Simulation summary

Compound & Symmetry & Case & Method & Transverse wave speed c$_{T}$ in a polycrystalline solid [km s⁻¹] & Debye temperature (elastic) [K] \\
\hline
PNi$_{2}$GaO$_{6}$ & R3, no. 146 & - & r²SCAN & 3.881 & 623.0 \\
YIn3AlN5 & Imm2 & - & r²SCAN & 2.898 & 393.9 \\
B$_{4}$P$_{3}$Sb & Amm2, no. 38 & - & GFN1-xTB (tight binding) & 5.284 & 736.2 \\
FeCu$_{2}$Al$_{4}$ & R3m, no. 160 & ordered R3m structure with 75% unlike-atom pairs & PET-OMat-S (machine-learned potential) & 3.355 & 462.3 \\
WCo$_{8}$ & I4/mmm, no. 139 & - & GGA-PBEsol & 3.349 & 503.6 \\
CsMg$_{3}$CdSb$_{3}$ & Pmm2, no. 25 & - & r²SCAN & 1.857 & 192.3 \\
Cr2TaWN4 & P3 & - & PET-OMat-S (machine-learned potential) & 2.207 & 328.9 \\
Ga₂SSeTe & Cm & - & r²SCAN & 2.068 & 228.5 \\